First-principles data

formula & symmetry & system & theory & remark & largest principal self-force constant with all other atoms frozen [eV/Å²] & self-force constant along the middle principal axis with the rest of the lattice frozen [eV/Å²] & minimum principal value of the onsite force-constant tensor Φ$_{ii}$ (all other atoms clamped) [eV/Å²] \\
\hline
bixbyite In2O3 & Ia-3 & Hf on In's site next to interstitial O, charge -1, C1 symmetry, atom: the defect's O, with 1 Hf, 3 In and 6 O as neighbours & r²SCAN & - & 22.9 & 15.6 & 6.40 \\
cubic diamond (C) & - & Sn on a lattice site complexed with O on a lattice site, charge -1, C1 symmetry, atom: the defect's O, with 1 C and 1 Sn as neighbours & r²SCAN & - & 77.9 & 33.5 & 11.0 \\
2H-AlN & - & C substituting for N complexed with B substituting for Al, charge +2, Cs symmetry, atom: the defect's B, with 2 N and 1 C as neighbours & r²SCAN & - & 38.2 & 26.6 & 15.1 \\
zinc-blende GaAs & - & Ga-on-As antisite complexed with C substituting for As, charge +1, Cs symmetry, atom: the defect's C, with 4 Ga as neighbours & r²SCAN & the structure may be metastable in r2SCAN; the ground state's spin is unsure & 13.7 & 13.4 & 12.2 \\
zinc-blende AlAs & F$\bar{4}$3m & O substituting for As complexed with C substituting for As, charge 0, Cs symmetry, atom: the defect's C, with 4 Al as neighbours & r²SCAN & further local modes may be missing & 17.6 & 13.8 & 12.3 \\
sapphire (Al$_{2}$O$_{3}$) & - & Y substituting for Al complexed with C substituting for O, charge +3, C1 symmetry, atom: the defect's C, with 2 O, 2 Al and 1 Y as neighbours & r²SCAN & - & 40.8 & 27.6 & 12.4 \\
Ge-I & - & O at an interstitial site complexed with N on a lattice site, at the measured lattice, charge +1, Cs symmetry, atom: the defect's N, with 4 Ge as neighbours & r²SCAN & - & 13.2 & 7.73 & 6.23 \\
zinc-blende InP & - & P-on-In antisite complexed with N substituting for P, charge 0, C3v symmetry, atom: the defect's P, with 3 P as neighbours & r²SCAN & further local modes may be missing & 9.34 & 9.31 & 7.44 \\